Simulation summary

With DFT-r2SCAN, we obtain for TaRuSb (F$\bar{4}$3m, #216) (+1.2% uniaxial deformation along [001]) a total energy per atom referenced to zero strain of 1.699 meV per atom and a uniaxial normal stress (compression negative) of 2.357 GPa.